First-principles data

We ran MACE-MPA-0 (machine-learned potential) on zincblende GaAs (+1.5% uniaxial strain parallel to [110]) and found that its strain energy is 1.421 meV per atom and its uniaxial stress (+ tensile, − compressive) is 1.270 GPa.
When Si2CGe (space group I-42d) (biaxially strained by +0.75% in the (100) plane) is calculated with PBEsol, the strain energy is 1.136 meV per atom and the mean biaxial stress (tension positive) is 1.812 GPa.
We ran MEAM (force field) on wurtzite AlN (space group P63mc) (+1% uniaxial strain along [0001], other dimensions held) and found that its strain energy is 1.156 meV per atom and its uniaxial stress (+ tensile, − compressive) is 3.538 GPa.
We ran PBE on rutile GeO2 (space group P42/mnm) (biaxially strained by +1% in the (001) plane) and found that its strain energy is 1.529 meV per atom and its mean biaxial stress (tension positive) is 2.889 GPa.
We ran PBE on monoclinic NaOH (space group P21/m) (biaxially strained by +2% in the (001) plane) and found that its strain energy is 2.424 meV per atom and its mean biaxial stress (tension positive) is 1.716 GPa.
We ran EAM (force field) on gamma-Ni (+1.6% uniaxial strain parallel to [001]) and found that its strain energy is 1.193 meV per atom and its uniaxial stress (+ tensile, − compressive) is 2.284 GPa.
We ran PET-OMat-S (machine-learned potential) on Sc3InAlN5 (space group R3m) (-1% uniaxial strain parallel to [1-100]) and found that its strain energy is 1.106 meV per atom and its uniaxial stress (+ tensile, − compressive) is -3.182 GPa.
When WMoS2Se2 (space group P3m1) (-3.6% biaxial strain in the (0001) plane, other dimensions held) is calculated with GFN1-xTB (tight binding), the strain energy is 30.19 meV per atom and the mean biaxial stress (tension positive) is -7.972 GPa.
When TaWC2 (space group P4/mmm) (biaxially strained by +2.4% in the (100) plane) is calculated with PBE (remark: doubtful), the strain energy is 22.51 meV per atom.
When SrAgAs (space group P63/mmc) (+2.4% strain along [1-100], no Poisson relaxation) is calculated with MACE-MPA-0 (machine-learned potential), the strain energy is 4.801 meV per atom and the uniaxial stress (+ tensile, − compressive) is 2.415 GPa.
When cubic CsPbBr3 (-2.4% strain along [111], no Poisson relaxation) is calculated with SevenNet-l3i5 (machine-learned potential), the strain energy is 1.892 meV per atom and the uniaxial stress (+ tensile, − compressive) is -0.589 GPa.
We ran PBE on Ruddlesden-Popper Sr2HfO4 (space group I4/mmm) (+2% uniaxial strain along [100], other dimensions held) and found that its strain energy is 4.363 meV per atom and its uniaxial stress (+ tensile, − compressive) is 4.620 GPa.